low-density amorphous InGaZnO4 (5.53 g/cm³), O atom (bonded to 3 In and 1 Zn at 2.00 to 2.49 Å), defect-free, quenched sample 1; LAK on r2SCAN geometries (remark: such values missed their lab check; a learned potential made the glass); ¹⁷O quadrupole coupling C_Q (eQV_zz/h): -2.35 MHz